the F⁻ + ZrF2(NH2)⁺ ion-pair channel of gas-phase ZrF3(NH2) under electron impact was studied in B2GP-PLYP-D3(BJ)//ωB97X-D3(BJ) (remark: not checked against measurements), where its thermochemical threshold energy at 0 K equals 10.39 eV.